DFT results

Mo deposition on an Mo(110) substrate by thermal ALD with sequential exposures to MoOF4 and then (CH3)2NNH2, doses: 10 Pa for 2 s then 100 Pa for 10 s, with 5 s purges / a mean-field microkinetic model on r²SCAN+rVV10//rev-vdW-DF2 (worse than guessing on published processes) (remark: this model missed its lab check; saturation is unsure, as dense layers rebuild the surface; no growth of Mo, with solid MoO2 favoured; that may be false, as this functional puts deposition too far uphill) / net Mo growth per cycle at 100 °C: 0.00 atoms/nm²
thermal ALD of MoSi2 on Si-terminated tetragonal MoSi2(112) from Mo(N(CH3)2)4, then Si2H6, doses: 10 Pa for 2 s then 100 Pa for 10 s, with 5 s purges / a mean-field microkinetic model on r²SCAN+rVV10//rev-vdW-DF2 (worse than guessing on published processes) (remark: this model missed its lab check; growth from the precursor alone may be false; the model has no sink for the precursor's carbon, so any that stays limits growth; saturation is unsure, as dense layers rebuild the surface; self-limited growth, with solid Si3N4 favoured) / net Mo growth per cycle at 200 °C: 0.72 atoms/nm² / net Si growth per cycle at 200 °C: 1.4 atoms/nm²